DFT results

compound	system	theory	remark	result
amorphous Si3N4 with 4.3 NH2 and 4.3 NH per nm²	reaction Ru(tmm)(CO)3 → Ru(tmm)(CO)2* + CO (Ru(tmm)(CO)3 = tricarbonyl(trimethylenemethane)ruthenium) at a full inhibitor layer of butyltrihydroxysilane (bound by Si(nBu)(OH)3 + NH2* → SiC4H11O3* + NH3; 3.4 per nm²), less one molecule per cell,, 1.16 nm² cell, gas at 10 Pa	transition-state theory on r²SCAN+rVV10	not checked against measurements; its edge-sharing tetrahedra may be unusually reactive; one patch of a glass that a learned potential made; the reference layer relaxed to a lower form; the slab has a lower form; with estimated vibrations	log10 A (s⁻¹), reaction from the adsorbed state, 250 °C 13.5; log10 of the rate constant from the adsorbed state in s⁻¹ at 250 °C -7.6
bare Mo(110)	reaction [C4H9S]* + SiH2(NEt2)2 → NEt2* + [C4H9S]SiH2(NEt2) (SiH2(NEt2)2 = bis(diethylamino)silane) at a full inhibitor layer of butanethiol (bound by BuSH → C4H9S* + ½ H2; 5.9 per nm²), less one molecule per cell,, 1.54 nm² cell, gas at 10 Pa	transition-state theory on r²SCAN+rVV10	not checked against measurements; from a constrained structure, not a true saddle; with estimated vibrations	log10 A (s⁻¹), reaction from the adsorbed state, 250 °C 11.7; log10 of the rate constant from the adsorbed state in s⁻¹ at 250 °C -35.4
bare W(110)	reaction toluidine → C7H8N* + H* (by N-H scission; toluidine = p-toluidine), 1.13 nm² cell, gas at 10 Pa	transition-state theory on r²SCAN+rVV10	this method missed its lab check on sticking probabilities; with estimated vibrations	log10 A (s⁻¹), reaction from the adsorbed state, 250 °C 12.7; log10 of the rate constant from the adsorbed state in s⁻¹ at 250 °C 5.3
unpassivated a-Al2O3 slab without adsorbates	reaction MoF6 → MoF5* + F*, 1.11 nm² cell, gas at 10 Pa	transition-state theory on r²SCAN+rVV10	this method missed its lab check on sticking probabilities; a higher saddle may lie on the way; one patch of a glass that a learned potential made; the adsorbed molecule has a nearly broken bond	log10 A (s⁻¹), reaction from the adsorbed state, 250 °C 13.3; log10 of the rate constant from the adsorbed state in s⁻¹ at 250 °C 11.8
bare copper(111)	reaction [C2H5S]* + Hf(NMe2)4 → NMe2* + [C2H5S]Hf(NMe2)3 (Hf(NMe2)4 = tetrakis(dimethylamido)hafnium) at a full inhibitor layer of ethanethiol (bound by EtSH → C2H5S* + ½ H2; 6.1 per nm²), less one molecule per cell,, 1.48 nm² cell, gas at 10 Pa	transition-state theory on r²SCAN+rVV10	not checked against measurements; from a constrained structure, not a true saddle; with estimated vibrations	log10 A (s⁻¹), reaction from the adsorbed state, 250 °C 9.9; log10 of the rate constant from the adsorbed state in s⁻¹ at 250 °C -8.2
amorphous SiO2 with 4.1 OH/nm²	reaction O-H* + MoOCl4 → O-MoOCl3* + HCl at a full inhibitor layer of butylphosphonic acid (bound by BuPO3H2 + OH* → PC4H10O3* + H2O; 3.4 per nm²), 1.45 nm² cell, gas at 10 Pa	transition-state theory on r²SCAN+rVV10	not checked against measurements; from a constrained structure, not a true saddle; one patch of a glass that a learned potential made; the slab has a lower form; the true top may be higher; with estimated vibrations	log10 A (s⁻¹), reaction from the adsorbed state, 400 °C 11.7; log10 of the rate constant from the adsorbed state in s⁻¹ at 400 °C -9.5
bare ruthenium(0001)	reaction Ru(tmm)(CO)3 → Ru(tmm)(CO)2* + CO* (Ru(tmm)(CO)3 = tricarbonyl(trimethylenemethane)ruthenium) at a full inhibitor layer of bis(dimethylamino)dimethylsilane (bound by SiMe2(NMe2)2 → SiC6H17N2* + ½ H2; 1.9 per nm²), 1.57 nm² cell, gas at 10 Pa	transition-state theory on r²SCAN+rVV10	not checked against measurements; from a constrained structure, not a true saddle; the inhibitors move aside, over an unknown barrier; the top may be a constrained point on the way into the layer; with estimated vibrations	log10 A (s⁻¹), reaction from the adsorbed state, 250 °C 12.1; log10 of the rate constant from the adsorbed state in s⁻¹ at 250 °C 0.2
amorphous HfO2 with 6.7 OH/nm²	reaction [CH3S]* + HfCp(NMe2)3 → NMe2* + [CH3S]Hf(C5H5)(NMe2)2 (HfCp(NMe2)3 = (cyclopentadienyl)tris(dimethylamido)hafnium) at a full inhibitor layer of methanethiol (bound by MeSH + OH* → CH3S* + H2O; 3.3 per nm²), less one molecule per cell,, 1.19 nm² cell, gas at 10 Pa	transition-state theory on r²SCAN+rVV10	not checked against measurements; one patch of a glass that a learned potential made; with estimated vibrations	log10 A (s⁻¹), reaction from the adsorbed state, 250 °C 10.4; log10 of the rate constant from the adsorbed state in s⁻¹ at 250 °C -1.3